First-principles data

r2SCAN+rVV10 run on CdTlRbBr4 in P21/m finished: nearest neighbours (Cd–Br) = 2.58 Å, nearest neighbours (Tl–Br) = 3.35 Å, nearest neighbours (Rb–Br) = 3.37 Å
r2SCAN+rVV10 run on InLiCs2P2 in Ibam finished: nearest neighbours (In–P) = 2.62 Å, nearest neighbours (Li–P) = 2.74 Å, nearest neighbours (Cs–P) = 3.53 Å
r2SCAN meta-GGA run on GaRh2Zr2 in Immm finished: nearest neighbours (Rh–Ga) = 2.55 Å, nearest neighbours (Zr–Rh) = 2.71 Å
r2SCAN+rVV10 run on BaYGaS4 in P21/m finished: nearest neighbours (Ga–S) = 2.23 Å, nearest neighbours (Y–S) = 2.72 Å, nearest neighbours (Ba–S) = 2.99 Å
r2SCAN+rVV10 run on ordered SnTe0.2Se0.8 in C2/m finished: nearest neighbours (Sn–Se) = 2.93 Å, nearest neighbours (Sn–Te) = 3.11 Å
r2SCAN+rVV10 run on PtPSe4 in C2/m finished: nearest neighbours (P–Se) = 2.48 Å, nearest neighbours (Pt–Se) = 2.50 Å
r2SCAN+rVV10 run on La5CaS6 in C2/m finished: nearest neighbours (Ca–S) = 2.85 Å, nearest neighbours (La–S) = 2.92 Å
r2SCAN meta-GGA run on Al9Rh3Ca2 in Cmcm finished: nearest neighbours (Rh–Al) = 2.54 Å, nearest neighbours (Ca–Al) = 3.05 Å
r2SCAN meta-GGA run on LuBaGe4N7 in P63mc finished: nearest neighbours (Ge–N) = 1.82 Å, nearest neighbours (Lu–N) = 2.29 Å, nearest neighbours (Ba–N) = 3.09 Å
r2SCAN meta-GGA run on RuSc3Si3 in C2/m finished: nearest neighbours (Ru–Si) = 2.33 Å, nearest neighbours (Si–Si) = 2.44 Å, nearest neighbours (Sc–Si) = 2.76 Å
r2SCAN meta-GGA run on Pt2Ba7Na3 in Cmmm finished: nearest neighbours (Ba–Pt) = 3.05 Å, nearest neighbours (Na–Na) = 4.21 Å, nearest neighbours (Na–Ba) = 4.30 Å
r2SCAN meta-GGA run on Ga4In3Ge2 in P-62m finished: nearest neighbours (Ga–Ge) = 2.72 Å, nearest neighbours (Ga–Ga) = 2.82 Å, nearest neighbours (In–Ga) = 2.93 Å
r2SCAN meta-GGA run on CaNpF6 in Fm-3m finished: nearest neighbours (Np–F) = 2.17 Å, nearest neighbours (Ca–F) = 2.25 Å
r2SCAN meta-GGA run on NaLiPuS3 in P21/m finished: nearest neighbours (Li–S) = 2.56 Å, nearest neighbours (Pu–S) = 2.57 Å, nearest neighbours (Na–S) = 2.81 Å
r2SCAN meta-GGA run on Pd6MgSb in P4/mmm finished: nearest neighbours (Pd–Pd) = 2.77 Å, nearest neighbours (Mg–Pd) = 2.79 Å, nearest neighbours (Pd–Sb) = 2.79 Å
r2SCAN meta-GGA run on Sn3Pt12W in P4/mmm finished: nearest neighbours (Pt–Pt) = 2.75 Å, nearest neighbours (W–Pt) = 2.75 Å, nearest neighbours (Pt–Sn) = 2.81 Å
r2SCAN+U run on CuFeP2O8 in R3 finished: nearest neighbours (P–O) = 1.51 Å, nearest neighbours (Fe–O) = 1.90 Å, nearest neighbours (Cu–O) = 1.92 Å
r2SCAN meta-GGA run on PdNdGe2 in Cmcm finished: nearest neighbours (Pd–Ge) = 2.44 Å, nearest neighbours (Nd–Ge) = 3.25 Å
r2SCAN+U run on Mo2O2(PO4)(P2O7) in P21/c finished: nearest neighbours (P–O) = 1.49 Å, nearest neighbours (Mo–O) = 1.65 Å
r2SCAN meta-GGA run on MgLa3P2N6 in P-3m1 finished: nearest neighbours (P–N) = 1.65 Å, nearest neighbours (Mg–N) = 2.16 Å, nearest neighbours (La–N) = 2.54 Å
r2SCAN meta-GGA run on Sn2ZnIr2RhY3 in Amm2 finished: nearest neighbours (Rh–Sn) = 2.70 Å, nearest neighbours (Rh–Zn) = 2.71 Å, nearest neighbours (Ir–Zn) = 2.80 Å, nearest neighbours (Y–Ir) = 2.94 Å, nearest neighbours (Y–Rh) = 2.96 Å
r2SCAN meta-GGA run on FePrNaH6 in P3m1 finished: nearest neighbours (Fe–H) = 1.59 Å, nearest neighbours (Na–H) = 2.39 Å, nearest neighbours (Pr–H) = 2.41 Å
r2SCAN meta-GGA run on SnPbMg2Rb4 in Amm2 finished: nearest neighbours (Mg–Sn) = 2.79 Å, nearest neighbours (Mg–Pb) = 2.83 Å, nearest neighbours (Rb–Rb) = 3.91 Å, nearest neighbours (Rb–Sn) = 3.95 Å
r2SCAN meta-GGA run on Zn2Pd6La3 in Im-3m finished: nearest neighbours (Pd–Zn) = 2.66 Å, nearest neighbours (La–Pd) = 3.01 Å